Computed values

crystal, symmetry, case, functional, substitution energy [eV]
LuSc2F9, Cmmm, "Al substituting for Sc, 1 in 4", PET-OMat-S (machine-learned potential), 2.05